transition-state theory on rev-vdW-DF2//r²SCAN+rVV10 gives pentanenitrile adsorbed on amorphous HfO2 with 6.7 OH per nm² (1.19 nm² cell, gas at 10 Pa) (remark: not checked against measurements; one patch of a glass that a learned potential made) a log10(equilibrium coverage) of the molecularly adsorbed species at 250 °C, as a fraction of sites and with reactions neglected of -5.1. rev-vdW-DF2 gives rock-salt ZrN [Fm-3m] (remark: not checked against measurements) an E_form of -1.92 eV/atom. When ZrN (Fm-3m) is measured, the formation enthalpy is -368.4 kJ/mol (298 K). rev-vdW-DF2//r²SCAN+rVV10 gives SiH4/Cl/Si0.5Ge0.5(100)-(2×1) with 1 ML Cl, i.e. one Cl per surface dimer atom (coverage 0.82 × 10¹⁴ cm⁻², molecular state) (remark: not checked against measurements; one random arrangement of the alloy) an adsorption energy E_ads (negative = exothermic) of -0.13 eV. PBEsol + Boltzmann transport gives hcp-Ru(0001) slab with one Ta atom adsorbed per supercell (periodic surface cell of 101 Å²) (remark: the same calculation in r2SCAN missed its lab check) a surface diffuseness 1 − p (0 = fully specular) of 0.491, an excess resistivity × film thickness per surface, thick-film limit of 3.53 μΩ cm nm, a non-specular (diffuse) scattering cross section per defect of 46.3 Å² and a resistivity-thickness product increment from surface defects, per unit areal density (1 nm⁻²), referenced to the clean surface of 3.33 μΩ cm nm. LAK on r²SCAN geometries gives ZnO (P63mc) at a doping level of 1.2×10²¹ cm⁻³ (2.78% substitution of Zn by Ti) (periodic neutral impurities, r2SCAN lattice of the undoped host, spin-orbit coupling neglected) (remark: the same calculation in HSE06 missed its lab check) a conductivity effective mass along c (pristine host, rigid-band model, same electron density) of 0.549 m_e and an optical effective mass normal to c of the undoped host at the same electron density in the rigid-band approximation of 0.567 m_e. LDA predicts that wurtzite Al0.67Sc0.33N alloyed with Lu at 16.7% of the cation sites (fully relaxed, single Al24Sc16Lu8N48 SQS) has a longitudinal sound velocity v33^D of 6.74 km/s. DD-r²SCAN gives K on Ga's site in wurtzite GaN [P63mc] (net spin 0 μB at charge +2 and 1 μB at charge +1) (remark: the spin is unsure; may be a broken-symmetry spin state; such values missed their lab check) an emission linewidth at 0 K for electron capture by the +2 charge state of 0.36 eV. optB88-vdW predicts that SiCl2 on clean C54-TiSi2(001) (coverage 0.64 × 10¹⁴ cm⁻², molecular state) (remark: the thin slab distorts; the surface is metastable, as it has a lower form; at best metastable, as a reacted form is lower in r2SCAN+rVV10) has a shortest adsorbate Si–surface Si bond length of 2.25 angstrom. r²SCAN predicts that a Ga atom (bonded to 5 O; 3.77 Å from the defect) at interstitial H (charge -1; as H on metal; nearest metals Ga at 1.6 Å, Ga at 2.8 Å, Ga at 2.9 Å, Ga at 3.0 Å and Ga at 3.2 Å) in am-Ga2O3 (remark: not checked against measurements; a learned potential made the glass; usually not the lowest form at this charge; without the cell's charged background, about 0.2 eV higher per unit of positive charge; with the core hole its sign may differ) has a Ga 1s XPS binding energy shift (initial-state approximation) referenced to the mean of all Ga sites in the defect-free film of 0.05 eV and a Ga 1s binding energy shift in the initial-state approximation, relative to the same atom without the defect of -0.14 eV. ωB97X-D3(BJ) gives gaseous ZnPh⁺ (singlet, cation of: phenylzinc) a zero-point vibrational energy (ZPVE) of 2.465 eV. RPBE ΔSCF on r²SCAN+rVV10 geometries gives a surface W atom (bonded to 10 W, and to 2 F of the adsorbate; 0.1 Å above the adsorbate-free surface's top heavy atom) beside reacted NF3 (split into N (on W) and 3 × F (on W)) on bare W(110) (coverage 0.88 per nm²) (remark: its lab check passed, but had no case like this; other products may be lower) a W 4f7/2 core-level binding energy (CLBE, Fermi-level reference, aligned to one measured peak) of 31.62 eV and a binding energy offset of the tungsten 4f7/2 photoemission peak from the substrate's own peak of 0.23 eV. optB86b-vdW on r²SCAN geometries predicts that Zn replacing Ni in NiSi (nickel silicide) [Pnma, No. 62] (chemical-potential range limited by precipitation of the pure elements or by vacancies forming spontaneously, without other compounds as competing phases) (remark: not checked against measurements) has a Zn impurity formation energy in the Ni-rich limit, referenced to bulk Zn of 2.22 eV and a Zn impurity formation energy in the Si-rich limit, referenced to bulk Zn of 1.24 eV.